DFT results

Formula	Space group	System	Theory	DOS near EF (about ±0.2 eV) [states/eV per atom]
WMoN₂	P6̄m2, #187	+3.6% shear strain between [11-20] and [0001]	PBEsol	0.449